Sn5Ge7 (space group Cm), In_{Sn} defect (site 2 of 5), 1-in-10 replacement
functional: HISS
DOS near E_F (about ±0.4 eV): 0.127 states/eV per atom

Y6Ge2BiTe3 (space group C2/m)
functional: hybrid DFT (HSE06)
DOS near E_F (about ±0.4 eV): 0.203 states/eV per atom